Task: estimate the revTPSS result for a sheet of 3R-WS2 (R3m) (2 layers).
Answer: directional harmonic mean hole mass ⟨1/mh*⟩⁻¹ 0.964 m_0

Task: estimate the PBE+D3(BJ) result for a sheet of monoclinic InGaSeTe (Cm) (1-layer).
Answer: directional harmonic mean hole mass ⟨1/mh*⟩⁻¹ 0.225 m_0

Q: What does WC give for Li2TaNbO6 (R-3)?
A: The directional harmonic mean hole mass ⟨1/mh*⟩⁻¹ is 1.786 m_0.

Q: What does PBE+D3(BJ) give for a sheet of 2H-CdI2 (P-3m1) (4 layers)?
A: The directional harmonic mean hole mass ⟨1/mh*⟩⁻¹ is 0.603 m_0.

Q: What does r2SCAN give for trigonal Si2Sb3AsO14 (P3) (remark: doubtful)?
A: The directional harmonic mean hole mass ⟨1/mh*⟩⁻¹ is 3.954 m_0.

Task: estimate the PBEsol result for monoclinic AgCdAsS3 (Cc).
Answer: directional harmonic mean hole mass ⟨1/mh*⟩⁻¹ 0.879 m_0

Q: What does mBJ give for MgZn2Cd3O6 (Cm)?
A: The directional harmonic mean hole mass ⟨1/mh*⟩⁻¹ is 1.037 m_0.

Q: What does PBEsol give for Mg2CdZnO4 (Pm)?
A: The directional harmonic mean hole mass ⟨1/mh*⟩⁻¹ is 1.027 m_0, the modulus of rigidity (Hill average) is 35.22 GPa, the Hill-averaged Young's modulus is 96.31 GPa, the Poisson's ratio from the Hill-averaged bulk and shear moduli is 0.367, the longitudinal sound velocity vl (polycrystalline) is 5.987 km/s and the S-wave velocity of the polycrystalline material is 2.743 km/s.

Task: estimate the PBEsol result for tetragonal BaSrHf2O6 (I-42m) (remark: doubtful).
Answer: directional harmonic mean hole mass ⟨1/mh*⟩⁻¹ 1.567 m_0

Q: What does LDA give for HfSiC2 (P3m1)?
A: The directional harmonic mean hole mass ⟨1/mh*⟩⁻¹ is 0.783 m_0, the modulus of rigidity (Hill average) is 63.93 GPa, the Hill-averaged Young's modulus is 171.5 GPa, the elastic tensor component C11 is 299.1 GPa and the elastic tensor component C12 is 106.8 GPa.

Q: What does PBE+D3(BJ) give for a sheet of beta-vanadia (1-layer) (remark: doubtful)?
A: The directional harmonic mean hole mass ⟨1/mh*⟩⁻¹ is 4.267 m_0.

Q: What does LDA give for orthorhombic Sn2SiGeO8 (Imm2)?
A: The directional harmonic mean hole mass ⟨1/mh*⟩⁻¹ is 1.365 m_0.